## La3RuSn (Fmmm)
r²SCAN-L results
density of electronic states g(E) within roughly 0.2 eV on either side of the Fermi level: 1.076 states/eV per atom

## V7Co (Pm-3)
DFT (PBEsol) results
density of electronic states g(E) within roughly 0.2 eV on either side of the Fermi level: 1.183 states/eV per atom